Calculated properties

Calculations on Ni3Rh3O8 in P4332 with DFT (r2SCAN) yield a formation energy of -0.99 eV per atom.